DFT results

Crystal & Case & Theory & Zero-point energy correction to the barrier relative to the adsorbed reactant [eV] & Vibrational zero-point correction to the saddle-point energy relative to the infinitely separated reactants [eV] & ZPE(adsorbed reactant state) − ZPE(separated reactants) [eV] & ZPE(product) − ZPE(separated reactants) [eV] \\
\hline
Si(100)-(2×1):H with one H per dimer atom & etch step (*Si)2(*SiH)Si(OCH3) + H2O(g) → (*Si)2Si(OCH3)(OH) + *SiH2 (H2O breaking the Si-Si dimer bond), periodic slab with a lateral area of 1.18 nm² & r2SCAN+rVV10 & -0.05 & 0.03 & 0.08 & 0.02 \\